DFT results

Calculations on gaseous In(CH2SiMe3)Cl2 (name: dichloro(trimethylsilylmethyl)indium) with binary-encounter-Bethe (BEB) theory on Hartree-Fock orbitals with an ωB97M-V threshold (remark: not checked against measurements) yield a rate coefficient for ionization by electron impact (Maxwell–Boltzmann distribution, k_BT_e = 2 eV) of 3.8e-16 m³/s, a rate coefficient for ionization by electron impact (Maxwell–Boltzmann distribution, k_BT_e = 3 eV) of 3.7e-15 m³/s, a rate coefficient for ionization by electron impact (Maxwell–Boltzmann distribution, k_BT_e = 5 eV) of 2.8e-14 m³/s and a rate coefficient for ionization by electron impact (Maxwell–Boltzmann distribution, k_BT_e = 10 eV) of 1.6e-13 m³/s.

Calculations on gaseous P(OEt)2 (name: diethoxophosphorus) with binary-encounter-Bethe (BEB) theory on Hartree-Fock orbitals with an ωB97M-V threshold (remark: not checked against measurements) yield a rate coefficient for ionization by electron impact (Maxwell–Boltzmann distribution, k_BT_e = 2 eV) of 5.4e-16 m³/s, a rate coefficient for ionization by electron impact (Maxwell–Boltzmann distribution, k_BT_e = 3 eV) of 3.3e-15 m³/s, a rate coefficient for ionization by electron impact (Maxwell–Boltzmann distribution, k_BT_e = 5 eV) of 2e-14 m³/s and a rate coefficient for ionization by electron impact (Maxwell–Boltzmann distribution, k_BT_e = 10 eV) of 1e-13 m³/s.

Calculations on gaseous Mg(iPr-amd)2 (name: bis(N,N'-diisopropylacetamidinato)magnesium) with binary-encounter-Bethe (BEB) theory on Hartree-Fock orbitals with an ωB97M-V threshold (remark: not checked against measurements) yield a rate coefficient for ionization by electron impact (Maxwell–Boltzmann distribution, k_BT_e = 2 eV) of 1.5e-15 m³/s, a rate coefficient for ionization by electron impact (Maxwell–Boltzmann distribution, k_BT_e = 3 eV) of 1e-14 m³/s, a rate coefficient for ionization by electron impact (Maxwell–Boltzmann distribution, k_BT_e = 5 eV) of 6.3e-14 m³/s and a rate coefficient for ionization by electron impact (Maxwell–Boltzmann distribution, k_BT_e = 10 eV) of 3.3e-13 m³/s.

Calculations on gaseous CoI(CO) (name: carbonyliodocobalt) with binary-encounter-Bethe (BEB) theory on Hartree-Fock orbitals with an ωB97M-V threshold (remark: not checked against measurements; its ionization threshold is unsure; Hartree-Fock's electronic state may differ from DFT's) yield a rate coefficient for ionization by electron impact (Maxwell–Boltzmann distribution, k_BT_e = 2 eV) of 4.7e-16 m³/s, a rate coefficient for ionization by electron impact (Maxwell–Boltzmann distribution, k_BT_e = 3 eV) of 3.3e-15 m³/s, a rate coefficient for ionization by electron impact (Maxwell–Boltzmann distribution, k_BT_e = 5 eV) of 1.8e-14 m³/s and a rate coefficient for ionization by electron impact (Maxwell–Boltzmann distribution, k_BT_e = 10 eV) of 8.3e-14 m³/s.

Calculations on gaseous YH2(NH2) (name: amidodihydridoyttrium) with binary-encounter-Bethe (BEB) theory on Hartree-Fock orbitals with an ωB97M-V threshold (remark: not checked against measurements; Hartree-Fock's electronic state may differ from DFT's) yield a rate coefficient for ionization by electron impact (Maxwell–Boltzmann distribution, k_BT_e = 2 eV) of 5.1e-16 m³/s, a rate coefficient for ionization by electron impact (Maxwell–Boltzmann distribution, k_BT_e = 3 eV) of 3.4e-15 m³/s, a rate coefficient for ionization by electron impact (Maxwell–Boltzmann distribution, k_BT_e = 5 eV) of 1.8e-14 m³/s and a rate coefficient for ionization by electron impact (Maxwell–Boltzmann distribution, k_BT_e = 10 eV) of 7.6e-14 m³/s.

With binary-encounter-Bethe (BEB) theory on Hartree-Fock orbitals with an ωB97M-V threshold, we obtain for gaseous SiEt(NMe2) (name: (dimethylamido)(ethyl)silicon) (remark: not checked against measurements) a rate coefficient for ionization by electron impact (Maxwell–Boltzmann distribution, k_BT_e = 2 eV) of 8.5e-16 m³/s, a rate coefficient for ionization by electron impact (Maxwell–Boltzmann distribution, k_BT_e = 3 eV) of 5.1e-15 m³/s, a rate coefficient for ionization by electron impact (Maxwell–Boltzmann distribution, k_BT_e = 5 eV) of 2.7e-14 m³/s and a rate coefficient for ionization by electron impact (Maxwell–Boltzmann distribution, k_BT_e = 10 eV) of 1.3e-13 m³/s.

With binary-encounter-Bethe (BEB) theory on Hartree-Fock orbitals with an ωB97M-V threshold, we obtain for gaseous GeMe2(OMe)2 (name: dimethoxydimethylgermane) (remark: not checked against measurements) a rate coefficient for ionization by electron impact (Maxwell–Boltzmann distribution, k_BT_e = 2 eV) of 2.4e-16 m³/s, a rate coefficient for ionization by electron impact (Maxwell–Boltzmann distribution, k_BT_e = 3 eV) of 2.3e-15 m³/s, a rate coefficient for ionization by electron impact (Maxwell–Boltzmann distribution, k_BT_e = 5 eV) of 1.7e-14 m³/s and a rate coefficient for ionization by electron impact (Maxwell–Boltzmann distribution, k_BT_e = 10 eV) of 1e-13 m³/s.

With binary-encounter-Bethe (BEB) theory on Hartree-Fock orbitals with an ωB97M-V threshold, we obtain for gaseous TeO(OH) (name: hydroxooxotellurium) (remark: not checked against measurements) a rate coefficient for ionization by electron impact (Maxwell–Boltzmann distribution, k_BT_e = 2 eV) of 2.1e-16 m³/s, a rate coefficient for ionization by electron impact (Maxwell–Boltzmann distribution, k_BT_e = 3 eV) of 1.5e-15 m³/s, a rate coefficient for ionization by electron impact (Maxwell–Boltzmann distribution, k_BT_e = 5 eV) of 9.4e-15 m³/s and a rate coefficient for ionization by electron impact (Maxwell–Boltzmann distribution, k_BT_e = 10 eV) of 4.8e-14 m³/s.

Calculations on gaseous SiMe2Ph (name: dimethyl(phenyl)silicon) with binary-encounter-Bethe (BEB) theory on Hartree-Fock orbitals with an ωB97M-V threshold (remark: not checked against measurements) yield a rate coefficient for ionization by electron impact (Maxwell–Boltzmann distribution, k_BT_e = 2 eV) of 1.2e-15 m³/s, a rate coefficient for ionization by electron impact (Maxwell–Boltzmann distribution, k_BT_e = 3 eV) of 6.5e-15 m³/s, a rate coefficient for ionization by electron impact (Maxwell–Boltzmann distribution, k_BT_e = 5 eV) of 3.4e-14 m³/s and a rate coefficient for ionization by electron impact (Maxwell–Boltzmann distribution, k_BT_e = 10 eV) of 1.6e-13 m³/s.

Calculations on gaseous SbF5 (name: antimony pentafluoride) with binary-encounter-Bethe (BEB) theory on Hartree-Fock orbitals with an ωB97M-V threshold (remark: not checked against measurements; its ionization threshold is unsure) yield a rate coefficient for ionization by electron impact (Maxwell–Boltzmann distribution, k_BT_e = 2 eV) of 5.3e-18 m³/s, a rate coefficient for ionization by electron impact (Maxwell–Boltzmann distribution, k_BT_e = 3 eV) of 1.4e-16 m³/s, a rate coefficient for ionization by electron impact (Maxwell–Boltzmann distribution, k_BT_e = 5 eV) of 2.2e-15 m³/s and a rate coefficient for ionization by electron impact (Maxwell–Boltzmann distribution, k_BT_e = 10 eV) of 2.3e-14 m³/s.

Calculations on gaseous Hf(iPr)Cl3 (name: trichloro(isopropyl)hafnium) with binary-encounter-Bethe (BEB) theory on Hartree-Fock orbitals with an ωB97M-V threshold (remark: not checked against measurements; Hartree-Fock's electronic state may differ from DFT's) yield a rate coefficient for ionization by electron impact (Maxwell–Boltzmann distribution, k_BT_e = 2 eV) of 3.3e-16 m³/s, a rate coefficient for ionization by electron impact (Maxwell–Boltzmann distribution, k_BT_e = 3 eV) of 3.2e-15 m³/s, a rate coefficient for ionization by electron impact (Maxwell–Boltzmann distribution, k_BT_e = 5 eV) of 2.4e-14 m³/s and a rate coefficient for ionization by electron impact (Maxwell–Boltzmann distribution, k_BT_e = 10 eV) of 1.3e-13 m³/s.

Calculations on gaseous La(CF3)2 (name: bis(trifluoromethyl)lanthanum) with binary-encounter-Bethe (BEB) theory on Hartree-Fock orbitals with an ωB97M-V threshold (remark: not checked against measurements; Hartree-Fock's electronic state may differ from DFT's) yield a rate coefficient for ionization by electron impact (Maxwell–Boltzmann distribution, k_BT_e = 2 eV) of 1.6e-15 m³/s, a rate coefficient for ionization by electron impact (Maxwell–Boltzmann distribution, k_BT_e = 3 eV) of 5.9e-15 m³/s, a rate coefficient for ionization by electron impact (Maxwell–Boltzmann distribution, k_BT_e = 5 eV) of 2.2e-14 m³/s and a rate coefficient for ionization by electron impact (Maxwell–Boltzmann distribution, k_BT_e = 10 eV) of 8.5e-14 m³/s.

With binary-encounter-Bethe (BEB) theory on Hartree-Fock orbitals with an ωB97M-V threshold, we obtain for gaseous SiF3 (name: silicon trifluoride) (remark: not checked against measurements; may be wrong, to judge by measurements) a rate coefficient for ionization by electron impact (Maxwell–Boltzmann distribution, k_BT_e = 2 eV) of 4.3e-17 m³/s, a rate coefficient for ionization by electron impact (Maxwell–Boltzmann distribution, k_BT_e = 3 eV) of 3.7e-16 m³/s, a rate coefficient for ionization by electron impact (Maxwell–Boltzmann distribution, k_BT_e = 5 eV) of 3e-15 m³/s and a rate coefficient for ionization by electron impact (Maxwell–Boltzmann distribution, k_BT_e = 10 eV) of 2.1e-14 m³/s.

With binary-encounter-Bethe (BEB) theory on Hartree-Fock orbitals with an ωB97M-V threshold, we obtain for gaseous FeH2(CO) (name: carbonyldihydridoiron) (remark: not checked against measurements; Hartree-Fock's electronic state may differ from DFT's; a ground state's spin is unsure) a rate coefficient for ionization by electron impact (Maxwell–Boltzmann distribution, k_BT_e = 2 eV) of 2.7e-16 m³/s, a rate coefficient for ionization by electron impact (Maxwell–Boltzmann distribution, k_BT_e = 3 eV) of 1.9e-15 m³/s, a rate coefficient for ionization by electron impact (Maxwell–Boltzmann distribution, k_BT_e = 5 eV) of 1e-14 m³/s and a rate coefficient for ionization by electron impact (Maxwell–Boltzmann distribution, k_BT_e = 10 eV) of 4.9e-14 m³/s.

With binary-encounter-Bethe (BEB) theory on Hartree-Fock orbitals with an ωB97M-V threshold, we obtain for gaseous CoOBr (name: bromooxocobalt) (remark: not checked against measurements; its ionization threshold is unsure; Hartree-Fock's electronic state may differ from DFT's) a rate coefficient for ionization by electron impact (Maxwell–Boltzmann distribution, k_BT_e = 2 eV) of 2e-16 m³/s, a rate coefficient for ionization by electron impact (Maxwell–Boltzmann distribution, k_BT_e = 3 eV) of 1.7e-15 m³/s, a rate coefficient for ionization by electron impact (Maxwell–Boltzmann distribution, k_BT_e = 5 eV) of 1.1e-14 m³/s and a rate coefficient for ionization by electron impact (Maxwell–Boltzmann distribution, k_BT_e = 10 eV) of 5.7e-14 m³/s.

Calculations on gaseous Ta(O)H(OiPr)2 (name: hydridodiisopropoxooxotantalum) with binary-encounter-Bethe (BEB) theory on Hartree-Fock orbitals with an ωB97M-V threshold (remark: not checked against measurements; Hartree-Fock's electronic state may differ from DFT's) yield a rate coefficient for ionization by electron impact (Maxwell–Boltzmann distribution, k_BT_e = 2 eV) of 2.8e-16 m³/s, a rate coefficient for ionization by electron impact (Maxwell–Boltzmann distribution, k_BT_e = 3 eV) of 2.9e-15 m³/s, a rate coefficient for ionization by electron impact (Maxwell–Boltzmann distribution, k_BT_e = 5 eV) of 2.3e-14 m³/s and a rate coefficient for ionization by electron impact (Maxwell–Boltzmann distribution, k_BT_e = 10 eV) of 1.4e-13 m³/s.